Formula & Space group & Case & Functional & Result \\
\hline
Mg2HfTiN4 & P2/m & - & HSE06 & theoretical smallest direct gap 1.612 eV \\
Ti$_{4}$GaC$_{2}$P & P$\bar{6}$m2 & - & HISS & density of states within about 0.2 eV of the Fermi level 0.357 states/eV per atom \\
Ba$_{3}$Lu$_{4}$O$_{9}$ & R3 & strained +0.75% in shear between [1$\bar{1}$00] and [0001] & PBEsol & energy relative to the unstrained cell 0.117 meV/atom; shear stress 0.315 GPa \\
SrRuSi$_{3}$ & I4mm & in the unit cell of SrRuGe$_{3}$ & PBEsol & resistivity times mean free path, ρλ (along c) 18.54 10⁻¹⁶ Ω m² \\